Simulation summary

LDA run on ScGa2Al2N5 [R3m] (remark: doubtful) finished: conduction-band effective mass = 0.25 mₑ
GGA-PBEsol run on titania-II (remark: doubtful) finished: conduction-band effective mass = 1.98 mₑ; vs observed: TiO2 (anatase, I41/amd): electron mass = 1 m_e (smallest effective mass, slightly oxygen-deficient)
LAK run on ordered Sn0.5Si0.5O2 [R-3m] finished: conduction-band effective mass = 0.55 mₑ
PBE+D3(BJ) run on cubic lanthanum aluminum oxide [Pm-3m], +3% biaxial strain in the (111) plane finished: conduction-band effective mass = 0.60 mₑ
revTPSS run on ordered W0.5Mo0.5O3, atomically thin sheet, +0.5% uniaxial strain along a shortest lattice vector finished: conduction-band effective mass = 0.52 mₑ
r²SCAN run on NaLaZr2O6 [Pmma], Pmma order with 67% unlike pairs (remark: doubtful) finished: conduction-band effective mass = 0.76 mₑ
LDA run on thortveitite-type indium digermanate finished: conduction-band effective mass = 0.23 mₑ
GFN1-xTB (tight binding) run on WMoS2Se2 [Pm], +1.5% biaxial strain in the (001) plane finished: conduction-band effective mass = 0.97 mₑ
GGA-PBE run on Pb2HfTiO6 [Fm-3m] finished: conduction-band effective mass = 0.83 mₑ
GLLB-SC run on ordered Sn0.1Si0.4Ge0.5 [I-4], +0.8% uniaxial strain along [001] finished: conduction-band effective mass = 0.27 mₑ
rev-vdW-DF2 run on hexagonal InGaO3 [P63/mmc], +2% biaxial strain in the (0001) plane finished: conduction-band effective mass = 0.18 mₑ
LDA run on AgSrAs [P42/mmc] finished: conduction-band effective mass = 0.15 mₑ
GGA-PBEsol run on SrCa3Zn2N4 [Amm2], +1.5% biaxial strain in the (001) plane, other dimensions held (remark: doubtful) finished: conduction-band effective mass = 1.31 mₑ
GGA-PBE run on TiSiO4 [P21], on the lattice of GeSiO4 finished: conduction-band effective mass = 4.18 mₑ
GGA-PBE run on ScAlN2 [R-3m] finished: conduction-band effective mass = 0.34 mₑ
GGA-PBEsol run on Mg5Zn2O7 [R-3m], -0.75% uniaxial strain along [11-20] finished: conduction-band effective mass = 0.33 mₑ